First-principles data

Compound & Space group & Case & Functional & Remark & Result \\
\hline
HfZr$_2$TaN$_4$ & P3m1 & neutral Zr vacancy (site 1 of 2), 32-atom supercell, elemental reference states & PBEsol & - & formation energy E$_f$ 3.1 eV \\
Hg$_4$Zn$_3$Te$_7$ & Cm & Cu-for-Hg substitution (site 4 of 4), 1-in-12 replacement & vdW-DF3-opt1 & - & substitutional energy 0.1 eV \\
Y$_2$Nb$_2$C$_3$ & C2/m & - & r2SCAN+D3(BJ) & - & formation energy per atom -0.6 eV/atom \\
KLuO$_2$ & P6$_3$/mmc & (11-20) surface, t$_{film}$ = 5.0 Å & PBEsol & - & CBM depth below vacuum 1.5 eV \\
Ta$_3$Nb$_3$Co$_7$ & R3m & - & r2SCAN-L & - & mean density of states in a window of roughly ±0.4 eV centred on E$_F$ 1.221 states/eV per atom \\
WCr & P4/nmm & (001) surface, t$_{film}$ = 12.0 Å & LDA & - & vacuum work function 4.6 eV \\
FeCo2Al3 & P4/mmm & - & PBEsol & - & a 2.826 Å; cell parameter along the c axis 8.499 Å; D$_{calc}$ 6.228 g/cc; mean nearest-neighbor separation 2.443 Å; shortest interatomic distance d$_{min}$ 2.443 Å \\
LiLa$_2$FeO$_6$ & R-3 & Mg-for-Fe substitution, 1-in-4 replacement & r2SCAN+rVV10 & not the ground state & cell spin magnetic moment 6 μ_B; largest local magnetic moment (spin contribution) 2.470 μ_B \\
V$_3$WCo$_4$Ge$_4$ & Pm & - & BLYP & - & mean density of states in a window of roughly ±0.4 eV centred on E$_F$ 0.890 states/eV per atom \\
In2S5 & C2/m & - & r2SCAN+D3(BJ) & - & formation energy per atom -0.4 eV/atom \\
BaSi$_2$ & Pnma & O-for-Si substitution (site 2 of 3), 1-in-16 replacement & PBEsol & - & a 8.776 Å; cell length b 6.656 Å; cell parameter along the c axis 11.28 Å; mean dopant–neighbour distance over the 3 closest atoms 1.953 Å; relative change in volume per atom -0.840 % \\
Ta$_5$Nb$_2$MoC$_8$ & C2/m & neutral B interstitial, 32-atom supercell, elemental reference states & PET-OMat-S (machine-learned potential) & - & formation energy E$_f$ 2.9 eV \\
Cs$_3$RbPd$_2$H$_8$ & P-4 & - & mBEEF & - & formation energy per atom -0.4 eV/atom \\
GaAlPAs & P3m1 & Ge substituting for P, 1 in 9 & HSE06 & - & calculated largest spacing between adjacent energy levels near the Fermi level 1.694 eV; calculated energy gap between occupied and unoccupied states 0.000 eV \\
W$_2$MoGe$_3$Si$_3$ & Cm & neutral Ge vacancy (next to 2 Ge, 2 Mo, 3 Si and 3 W), 27-atom supercell, elemental reference states & optB88-vdW & doubtful: it includes the strain energy of another functional's geometry & formation energy E$_f$ 1.0 eV \\
Ga$_3$As$_2$Sb & Cmc2$_1$ & (110) surface, t$_{film}$ = 4.0 Å & HISS+SOC & - & ionization potential 6.0 eV \\
TiNbSn4 & I4/mcm & neutral Sn vacancy, 24-atom cell, from the pure elements & PBEsol & - & formation energy E$_f$ 2.3 eV \\
CdHgZn$_2$Te$_4$ & R3m & B-for-Zn substitution (site 2 of 2), 1-in-8 replacement & PET-OMat-S (machine-learned potential) & - & substitutional energy 3.3 eV \\
ordered GaSe$_{0.75}$S$_{0.25}$ & C2/m & neutral Se-on-S antisite defect, 32-atom supercell, elemental reference states & PET-OMat-S (machine-learned potential) & doubtful: it includes the strain energy of another functional's geometry & formation energy E$_f$ 0.2 eV \\
Al1 As5 Ga4 In1 P1 & Cm & - & PET-OMat-S (machine-learned potential) & - & bulk modulus 60 GPa \\
Ag$_3$Te$_2$ & P-42$_1$m & (001) surface, t$_{film}$ = 15.4 Å & HSE06 & doubtful: it includes the strain energy of another functional's geometry & surface energy per unit area 0.2 J m-2 \\
TeSe$_2$ & C2/m & two-dimensional crystal, 3L & HSE06+D3 & doubtful & direction-averaged hole mass m$_h$ (harmonic mean) 0.282 m_0 \\
Ru$_8$PbB$_9$ & R3m & dopants close together & PBEsol & - & mean density of states in a window of roughly ±0.4 eV centred on E$_F$ 0.318 states/eV per atom \\
Mn$_2$Co$_3$Al & Cmmm & (100) surface, t$_{film}$ = 7.9 Å & r2SCAN+rVV10 & - & magnetic moment per atom 1.7 μ_B/atom \\
Nb2ZrVB3 & Cm & - & r2SCAN-L & - & mean density of states in a window of roughly ±0.4 eV centred on E$_F$ 0.511 states/eV per atom \\
SrTe$_2$ & Pnma & neutral Te vacancy (8-fold site), 24-atom supercell, Sr-rich conditions & LDA & doubtful: it includes the strain energy of another functional's geometry & formation energy E$_f$ -0.5 eV \\
InBi$_3$Te$_4$ & I4/mmm & (100) surface, t$_{film}$ = 12.8 Å & r2SCAN+D4 & - & vacuum work function 4.1 eV \\
MnP-type IrSi & - & (010) surface, t$_{film}$ = 9.7 Å & HSE06 & - & mean density of states in a window of roughly ±0.2 eV centred on E$_F$ 0.320 states/eV per atom \\
NaO$_3$ & Imm2 & (010) surface, t$_{film}$ = 8.1 Å & HSE03 & - & vacuum work function 5.7 eV \\
FeSi-type PdAl & - & (110) surface, t$_{film}$ = 6.9 Å & r2SCAN & - & calculated E$_{gap}$ 0.0 eV \\
ScPdAuCu & I-4m2 & - & r2SCAN & - & a 3.972 Å; cell parameter along the c axis 7.978 Å \\
Cs$_2$SbOF$_5$ & I4mm & - & B1WC & - & calculated largest spacing between adjacent energy levels near the Fermi level 4.981 eV; calculated energy gap between occupied and unoccupied states 4.981 eV \\